First-principles data

## PtRuW2 (space group Pmmm, no. 47)
r2SCAN results
transverse sound velocity vt of the polycrystalline aggregate: 2.950 km/s
elastic-constant Debye temperature TD: 396.5 K

## Ag2S3SeSnSr (space group P2, no. 3)
SevenNet-0 (machine-learned potential) results
transverse sound velocity vt of the polycrystalline aggregate: 1.419 km/s
elastic-constant Debye temperature TD: 161.1 K

## Cu2MgSSe3Si (space group P1, no. 1), P1 site ordering, fraction of unlike pairs = 50%
SevenNet-l3i5 (machine-learned potential) results
transverse sound velocity vt of the polycrystalline aggregate: 2.272 km/s
elastic-constant Debye temperature TD: 272.6 K

## MgMnRu2 (space group R-3m, no. 166)
r2SCAN results
transverse sound velocity vt of the polycrystalline aggregate: 2.888 km/s
elastic-constant Debye temperature TD: 401.1 K

## BiCFN2 (space group Cmcm, no. 63)
r2SCAN results
transverse sound velocity vt of the polycrystalline aggregate: 2.443 km/s
elastic-constant Debye temperature TD: 345.6 K

## Rh2AgCu3 (space group P4/mmm)
PBEsol results
transverse sound velocity vt of the polycrystalline aggregate: 2.242 km/s
elastic-constant Debye temperature TD: 319.5 K

## CHfNbS (space group P3m1, no. 156)
MACE-MPA-0 (machine-learned potential) results
transverse sound velocity vt of the polycrystalline aggregate: 3.437 km/s
elastic-constant Debye temperature TD: 468.1 K

## CoCu3Ni (space group Cm, no. 8)
EAM (force field) results
transverse sound velocity vt of the polycrystalline aggregate: 2.595 km/s
elastic-constant Debye temperature TD: 382.6 K

## CdHg3S2SeTe (space group Imm2, no. 44), Imm2 site ordering, fraction of unlike pairs = 100%
PET-OMAD-S (machine-learned potential) results
transverse sound velocity vt of the polycrystalline aggregate: 1.382 km/s
elastic-constant Debye temperature TD: 152.5 K

## AlCu2 (space group Immm, no. 71)
PBEsol results
transverse sound velocity vt of the polycrystalline aggregate: 2.531 km/s
elastic-constant Debye temperature TD: 367.9 K

## Co4Ni3 (space group I4/mmm, no. 139)
r2SCAN results
transverse sound velocity vt of the polycrystalline aggregate: 3.426 km/s
elastic-constant Debye temperature TD: 516.7 K

## Al3FeIr4 (space group P4/mmm, no. 123)
r2SCAN results
transverse sound velocity vt of the polycrystalline aggregate: 2.841 km/s
elastic-constant Debye temperature TD: 397.4 K

## LaLuSi2 (space group Amm2, no. 38)
r2SCAN results
transverse sound velocity vt of the polycrystalline aggregate: 2.740 km/s
elastic-constant Debye temperature TD: 318.0 K

## Gd3O (space group P6322, no. 182)
PBEsol results
transverse sound velocity vt of the polycrystalline aggregate: 1.956 km/s
elastic-constant Debye temperature TD: 227.8 K

## Cs2O4U (space group Cmmm, no. 65)
PBEsol results
transverse sound velocity vt of the polycrystalline aggregate: 1.966 km/s
elastic-constant Debye temperature TD: 219.6 K

## CuNi2Sn (space group P4/mmm, no. 123), constrained to the Pd2CuSn lattice
PBEsol results
transverse sound velocity vt of the polycrystalline aggregate: 2.065 km/s
elastic-constant Debye temperature TD: 277.4 K

## ordered In0.25Sc0.75N (space group Imm2, no. 44)
r2SCAN results
transverse sound velocity vt of the polycrystalline aggregate: 3.837 km/s
elastic-constant Debye temperature TD: 533.3 K

## CoCuNiZr (space group Pmmm, no. 47)
HSE06 results
transverse sound velocity vt of the polycrystalline aggregate: 3.035 km/s
elastic-constant Debye temperature TD: 429.3 K

## Cr3PtAu4 (space group P2/m)
PBEsol results
transverse sound velocity vt of the polycrystalline aggregate: 1.790 km/s
elastic-constant Debye temperature TD: 240.7 K

## AsO6SbSr (space group P-31m, no. 162)
SevenNet-l3i5 (machine-learned potential) results
transverse sound velocity vt of the polycrystalline aggregate: 3.071 km/s
elastic-constant Debye temperature TD: 423.0 K

## PdSiTi (space group P63mc, no. 186)
PBEsol results
transverse sound velocity vt of the polycrystalline aggregate: 3.219 km/s
elastic-constant Debye temperature TD: 436.3 K

## Ba3Al2GeSi (space group C2/c)
PET-OMat-S (machine-learned potential) results
transverse sound velocity vt of the polycrystalline aggregate: 2.118 km/s
elastic-constant Debye temperature TD: 220.5 K

## AlCo5 (space group P4/mmm, no. 123)
PBEsol results
transverse sound velocity vt of the polycrystalline aggregate: 3.340 km/s
elastic-constant Debye temperature TD: 503.4 K

## IrMnRuTi (space group P-43m, no. 215)
PET-OMat-S (machine-learned potential) results
transverse sound velocity vt of the polycrystalline aggregate: 2.792 km/s
elastic-constant Debye temperature TD: 382.1 K